First-principles data

r2SCAN+rVV10 gives the (001) surface of AgInSiSe4 [I-4] (remark: may be polar) a specific surface energy of 0.56 J m-2.
rev-vdW-DF2 predicts that Rb2PdTeS [Imm2] has a net spin moment of 0.00 μB/atom.
r2SCAN gives Ca2 P1 [#166] (remark: the magnetic order is undecided) a net spin moment of 0.25 μB/atom.
r2SCAN predicts that an O12 Sn5 Ti1(010) slab [#7] has a specific surface energy of 1.11 J m-2.
r2SCAN+rVV10 gives Cs1 Ga11 Sb12 [#5] a volume per atom of 29.9 Å³/atom.
r2SCAN predicts that NbNiB [Pnma] has a net spin moment of 0.00 μB/atom.
r2SCAN predicts that Br3 C1 Na1 Sr3 [#214] has an E<sub>form</sub> of -1.31 eV/atom.
HSE06 gives Ag1 In1 Mg2 Te4 [#121] a HSE06 minimum same-k energy spacing from the lowest conduction band to the next near the conduction band minimum (up to 5 eV) of 1.09 eV and a HSE06 DOS effective mass m*<sub>d</sub> (electron or hole, whichever is larger) of 1.04 m₀.
r2SCAN gives KBaPb2Hf2TiTaS12 [P-1] an E<sub>form</sub> of -1.48 eV/atom.
r2SCAN+U, quasi-harmonic to first order gives Al1 Fe1 O5 Ti1 [#36] a r2SCAN+U mean linear CTE at 300 K of 5.5 ppm/°C, a mean α<sub>L</sub> (r²SCAN+U, 300–1000 K) of 7.1 ppm/°C, a mode-averaged Gruneisen parameter ⟨γ⟩ at T = 300 K calculated with r²SCAN+U of 1.18 and an isochoric thermal pressure coefficient γ<sub>V</sub> at 300 K from r2SCAN with a Hubbard U correction of 3.24 MPa/K.
r2SCAN+rVV10 gives Au1 Ge2 Ir9 Sb8 Zr10 [#8] a net spin moment of 0.00 μB/atom.
r2SCAN+rVV10 gives MgAl2Se4 [I-42m] a volume per atom of 24.9 Å³/atom.
r2SCAN predicts that Co1 Ge2 La1 O36 Sr17 Ti6 [#107] has an ε<sub>inf</sub> of 4.58, a lowest zone-center optical phonon frequency of 21 cm^-1, a highest zone-centre vibrational frequency including the LO shift of 708 cm^-1, a zero-frequency birefringence of 3.03 and a wavenumber of the lowest infrared-active vibration of 124 cm^-1.
perturbation theory (r2SCAN) predicts that SnGeTe2 [P21/m] has an ion-clamped dielectric constant passed to AMSET of 19.2.
r2SCAN predicts that LiSn2S4 [Fd-3m] (element: Sn) has an average Sn 3d5/2 screening shift of -0.29 eV.
r2SCAN predicts that Al2 Cu1 Re1 [#119] has a bulk elastic modulus of 187 GPa.
HSE06 predicts that Ca4SnO5 [I4] has a calculated band gap E<sub>g</sub> of 2.89 eV.
a model fitted to full electron-phonon transport (PBEsol, on bands fitted to HSE06's, with spin-orbit coupling) predicts that ZnBe3Se4 [P-4m2] (carriers: holes) has an optimal orientation-averaged p-type S²σ from a model fitted to full e-ph matrix elements of 9.0 μW/(cm K²).
r2SCAN gives O6 Ru1 Ti1 Y1 [#31] a net spin moment of 0.00 μB/atom.
HSE06 predicts that Cd4 Cs2 Se8 Sn1 Zn1 [#15] has a calculated smallest direct gap of 1.89 eV.
r2SCAN predicts that B4 Mg1 N2 O1 Sc4 [#164] has a calculated band gap E<sub>g</sub> of 0.00 eV.
HSE06 predicts that Mg1 O6 Pd3 [#65] has a calculated band gap E<sub>g</sub> of 1.34 eV.
HSE06 gives ordered Mg<sub>0.5</sub>Cd<sub>0.5</sub>P<sub>2</sub> [#22] a calculated band gap E<sub>g</sub> of 1.97 eV.
r2SCAN+U predicts that Ca1 Cu2 O4 [#88] has an E<sub>form</sub> of -1.48 eV/atom.